Simulation summary

According to r²SCAN, cubic V7AlN2 (Fm-3m) has a polycrystalline shear modulus in the Voigt-Reuss-Hill approximation of 75.20 GPa, a Hill Young's modulus EH of 203.6 GPa, a C11 of 340.6 GPa, a C12 of 177.3 GPa, a C44 of 71.20 GPa and a Poisson's ratio from the Hill-averaged bulk and shear moduli of 0.354.
According to mBEEF, orthorhombic MnPtFe4 (Cmmm) has a magnetic moment of 2.55 Bohr magnetons per atom.
According to MS-PBEl, cubic CrMg6 (Fm-3m) (remark: not the ground state) has a volume per atom of 23.9 Å³ per atom.
According to MS-PBEl, Ni6AlTe2 (I4mm) (+1.5% uniaxial strain along [001]) has a N(E) within ~0.2 eV of EF of 0.597 states/eV per atom.
At the LDA level, In2GaAl2Sb5 (I-4m2) (remark: doubtful: it includes the strain energy of another functional's geometry) shows a formation enthalpy of -0.09 eV/atom.
According to BLYP, tetragonal BaCdPt (P4/nmm) has a volume per atom of 29.0 Å³ per atom.
At the PET-OMAD-S (machine-learned potential) level, monoclinic Y3ScGa2Se6 (Cm) (-0.8% biaxial strain in the (100) plane) shows a volume per atom of 23.0 Å³ per atom.
According to MGGAC, an isolated sheet of USbAsO6 (remark: doubtful) has an ionization potential (IP) of 6.99 eV.